PBEsol run on Mg3Y2LuN3O3 in C2/m finished: modulus of rigidity (Hill average) = 119.0 GPa, isotropic Young's modulus in the Voigt–Reuss–Hill (VRH) scheme = 286.1 GPa, Voigt-Reuss-Hill Poisson ratio ν_VRH = 0.202, polycrystalline longitudinal elastic wave velocity v_l = 7.402 km s⁻¹, polycrystalline transverse sound velocity = 4.524 km s⁻¹
PET-OMat-S+D3(BJ) (machine-learned potential) run on trigonal ordered In0.875Ga0.125Se0.5S0.5 in P3m1, uniaxial strain ε = -1.5% along [0001] finished: V/N = 27.0 Å³/atom
HSE06+D3(BJ) run on C4Br4S3 in P-1, on the lattice of C4Cl4S3 finished: computed bandgap = 2.38 eV
r2SCAN+D3(BJ) run on monoclinic Hf2VSe4Te2 in C2/m, under 3 GPa finished: electronic DOS in a window of about ±0.2 eV centered on the Fermi energy = 0.329 states/eV per atom, spin polarization near E_F = 46.98 %, maximum spin magnetic moment on a single atom = 1.666 μ_B
AM05 run on tetragonal Nb3Fe in P4/mmm finished: electronic DOS in a window of about ±0.2 eV centered on the Fermi energy = 0.799 states/eV per atom, ⟨v_F⟩ = 4.270 10⁵ m/s, spin polarization near E_F = 18.46 %, maximum spin magnetic moment on a single atom = 0.813 μ_B
r2SCAN-L run on monoclinic Cd3Hg2ZnTe6 in Cm (remark: doubtful: it includes the strain energy of another functional's geometry) finished: ΔE_f = -0.39 eV per atom
PBEsol run on tetragonal Ti3Ga2 in P4/mbm finished: electronic DOS in a window of about ±0.2 eV centered on the Fermi energy = 1.200 states/eV per atom
LDA run on hexagonal Pd3InSn2 in P-6m2, under 1 GPa finished: computed bandgap = 0.00 eV
PBEsol run on tetragonal RhNi4 in I4/mmm, biaxially strained by -1% in the (001) plane finished: net spin moment = 0.65 μ_B/atom
LDA run on hexagonal SnSSe in P63mc, biaxially strained by +3% in the (0001) plane finished: computed smallest valence-to-conduction band gap at the same k-point = 0.576 eV
LDA run on AgLi8 in I4/mmm (remark: doubtful: it includes the strain energy of another functional's geometry) finished: ΔE_f = -0.06 eV per atom
LDA run on tetragonal ordered Mg0.25Cd0.5Hg0.25S in I-42m, uniaxial strain ε = -0.8% along [100] finished: V/N = 23.7 Å³/atom